When an O atom (neighbours Ga at 1.88 Å (which has 4 O), Ga at 1.94 Å (4 O), Zn at 2.18 Å (4 O), In at 2.31 Å (5 O); 2.68 Å from the defect) at an O vacancy (charge +2; the missing O was bonded to 1 In, 2 Ga and 1 Zn; nearest metals In at 2.2 Å, Zn at 2.4 Å, Ga at 2.5 Å, Ga at 2.8 Å and In at 3.1 Å) in amorphous InGaZnO4 generated with a cooling rate of 3 K/ps (1 eV smearing, energy calibration from the experimental ZnO peak position) is calculated with r2SCAN with a full core hole (remark: such values missed their lab check; a learned potential made the glass), the oxygen K-edge photoabsorption onset (defined by σ reaching 0.25 Mb) is 532.43 eV, the O K-edge XAS centroid (528–548 eV) is 538.59 eV, the oxygen K-edge absorption peak energy (1st of 3 peaks) is 534.5 eV, the O K-edge photoabsorption peak location (no. 2 of 3) is 538.4 eV and the O K-edge absorption peak energy (3rd of 3 peaks) is 543.2 eV.